Compound & Symmetry & Case & Method & Surface energy [J/m2] \\
\hline
InGaBi2 & I-42d & (102) surface & r²SCAN+rVV10 & 0.5 \\
TaV3C (tantalum vanadium carbide) & Pnma & (105) slab & PBEsol & 3.1 \\
12R-Rb2LiFeF6 & R-3m & (01-18) surface & r²SCAN+U & 0.5 \\
Sc5Ge4 (scandium germanide) & Pnma & (101) slab & PBEsol & 1.4 \\